DFT results

* hexagonal Ba-Sn compound BaSn₃ (space group P6₃/mmc): r2SCAN bulk modulus K 33 GPa